DFT results

V$_{Pt}^{0}$ (next to 6 Fe and 6 Ni) in Fe$_4$Pt$_3$Ni$_5$ [Amm2] (24-atom supercell, referenced to the pure elements) was studied in r²SCAN, where its formation energy E$_f$ equals 2.96 eV.